DFT results

## F penetration into stepped Mo(321), 1.8 F/nm², most stable surface site → most stable subsurface site within the top 2.15 Å
rev-vdW-DF2 + harmonic transition-state theory results
remark: not checked against measurements
log10 of the rate coefficient in 1/s at 200 °C: -48.5
log10 of the rate coefficient in 1/s at 300 °C: -37.9
log10 of the rate coefficient in 1/s at 400 °C: -30.4